Pr3ZnC [No. 221], on the lattice of Pr3CdC by PBE+D4+U → density of states within about 0.2 eV of the Fermi level 0.953 states/eV per atom, spin polarisation near the Fermi level 0.92 %, largest spin moment on one atom 1.991 μB
LaRu2Ge2 [No. 139] by r2SCAN meta-GGA → density of states within about 0.2 eV of the Fermi level 0.405 states/eV per atom
Ru3SiGe4 [P3m1], -1.5% biaxial strain in the (0001) plane by DFT (PBEsol) → density of states within about 0.2 eV of the Fermi level 0.707 states/eV per atom, energy relative to the unstrained cell 3.929 meV/atom, mean in-plane stress, positive in tension -2.307 GPa
MnZnSeTe [No. 156] by DFT (PBE) (remark: not the ground state) → density of states within about 0.2 eV of the Fermi level 0.373 states/eV per atom, mean Fermi velocity 3.620 10⁵ m/s, spin polarisation near the Fermi level -4.79 %, largest spin moment on one atom 4.062 μB
hexagonal close-packed Os, +2% biaxial strain in the (11-20) plane by DFT (PBEsol) → density of states within about 0.2 eV of the Fermi level 0.623 states/eV per atom, mean Fermi velocity 7.697 10⁵ m/s, energy relative to the unstrained cell 31.37 meV/atom, mean in-plane stress, positive in tension 17.39 GPa
B2 CoAl [Pm-3m], +3% uniaxial strain along [111] by DFT (PBEsol) → density of states within about 0.2 eV of the Fermi level 0.440 states/eV per atom, mean Fermi velocity 3.129 10⁵ m/s, energy relative to the unstrained cell 10.38 meV/atom, uniaxial stress, positive in tension 9.544 GPa
RbNbNCl [No. 187] by DFT (PBEsol) (remark: doubtful: the k-mesh, or the interpolation on it, may be too coarse) → density of states within about 0.2 eV of the Fermi level 0.634 states/eV per atom
CaNi2Ge2 [No. 139] by DFT (PBE) → density of states within about 0.2 eV of the Fermi level 0.614 states/eV per atom
A15 Nb3Sb by r2SCAN meta-GGA (remark: doubtful) → density of states within about 0.2 eV of the Fermi level 0.428 states/eV per atom
Pt3Fe [No. 65], +4.5% biaxial strain in the (001) plane by TPSS → density of states within about 0.2 eV of the Fermi level 1.021 states/eV per atom, spin polarisation near the Fermi level -36.66 %, largest spin moment on one atom 3.198 μB; vs observed: unstrained Pt3Fe (Pm-3m): ordered moment 3.3 μB (for Fe)
alpha-Sn [Fd-3m], -0.8% uniaxial strain along [001] by DFT (PBEsol) → density of states within about 0.2 eV of the Fermi level 0.065 states/eV per atom, energy relative to the unstrained cell 0.341 meV/atom, uniaxial stress, positive in tension -0.322 GPa
K2HgAs [No. 194], +2% biaxial strain in the (10-10) plane by DFT (PBE) → density of states within about 0.2 eV of the Fermi level 0.470 states/eV per atom
Zr5CN4 [No. 12], +3% biaxial strain in the (001) plane by DFT (PBE) → density of states within about 0.2 eV of the Fermi level 0.306 states/eV per atom, energy relative to the unstrained cell 33.04 meV/atom, mean in-plane stress, positive in tension 13.38 GPa
Ti2CN [No. 166], +1.6% uniaxial strain along [0001] by DFT (PBEsol) → density of states within about 0.2 eV of the Fermi level 0.331 states/eV per atom, energy relative to the unstrained cell 3.361 meV/atom, uniaxial stress, positive in tension 7.193 GPa
TiTaO4 [No. 65] by DFT (PBEsol) → density of states within about 0.2 eV of the Fermi level 0.538 states/eV per atom, spin polarisation near the Fermi level 37.99 %, largest spin moment on one atom 0.306 μB
TaNbTe5 [No. 6], at 2 GPa by DFT (PBE) (remark: doubtful) → density of states within about 0.2 eV of the Fermi level 0.691 states/eV per atom
WReSe3Te [P3m1] by DFT (PBEsol) → density of states within about 0.2 eV of the Fermi level 0.527 states/eV per atom, spin polarisation near the Fermi level 10.25 %, largest spin moment on one atom 0.272 μB
WSiC2 [P63mc], -1.5% uniaxial strain along [0001] by DFT (PBE) → density of states within about 0.2 eV of the Fermi level 0.474 states/eV per atom, energy relative to the unstrained cell 3.218 meV/atom, uniaxial stress, positive in tension -6.002 GPa
HfTi2TaSi4 [No. 47] by r2SCAN meta-GGA → density of states within about 0.2 eV of the Fermi level 0.534 states/eV per atom
PbSn [No. 166] by PW91 → density of states within about 0.2 eV of the Fermi level 0.540 states/eV per atom, mean Fermi velocity 12.62 10⁵ m/s
PbSrHfNbO6 [No. 216] by LAK → density of states within about 0.2 eV of the Fermi level 0.345 states/eV per atom
Ti2NbN3 [No. 164], +0.8% biaxial strain in the (0001) plane by DFT (PBE) → density of states within about 0.2 eV of the Fermi level 0.440 states/eV per atom
ordered NiPtGe0.5Si1.5 [No. 6], +1.6% uniaxial strain along [010] by RPBE (remark: doubtful: the k-mesh, or the interpolation on it, may be too coarse) → density of states within about 0.2 eV of the Fermi level 0.304 states/eV per atom
HfAu2 [No. 139] by r2SCAN meta-GGA → density of states within about 0.2 eV of the Fermi level 0.457 states/eV per atom, mean Fermi velocity 3.130 10⁵ m/s